{"formula": "HfZr3S6Se2", "sg": "R-3m, No. 166", "xc": "r2SCAN", "Debye temperature from elastic constants [K]": 289.7}
{"formula": "tetragonal SnTiO3", "xc": "AM05", "Debye temperature from elastic constants [K]": 373.4}
{"formula": "In3AlP2As2", "sg": "P3m1, No. 156", "xc": "r2SCAN", "Debye temperature from elastic constants [K]": 300.6}
{"formula": "NpS", "sg": "Pm-3m, No. 221", "xc": "PBEsol+D3(BJ)", "Debye temperature from elastic constants [K]": 283.5}
{"formula": "Ca3STe2", "sg": "P-3m1, No. 164", "xc": "HSE06", "Debye temperature from elastic constants [K]": 293.8}
{"formula": "Nb16AgAu", "sg": "C2/m, No. 12", "xc": "PBEsol", "Debye temperature from elastic constants [K]": 298.8}
{"formula": "Zr2TaC2", "sg": "C2/c", "xc": "r2SCAN", "Debye temperature from elastic constants [K]": 519.9}
{"formula": "WC2", "sg": "R-3m", "xc": "HSE06", "Debye temperature from elastic constants [K]": 594.5}
{"formula": "ScInSe2", "sg": "R-3m, No. 166", "xc": "r2SCAN", "Debye temperature from elastic constants [K]": 255.2}
{"formula": "Al2PoTe2", "sg": "Imm2, No. 44", "xc": "HSE06", "Debye temperature from elastic constants [K]": 175.4}
{"formula": "Ga4AlAsP4", "sg": "Imm2, No. 44", "xc": "PET-OMat-S (machine-learned potential)", "Debye temperature from elastic constants [K]": 410.8}
{"formula": "IrPt", "sg": "I41/amd, No. 141", "xc": "PBEsol", "Debye temperature from elastic constants [K]": 360.4}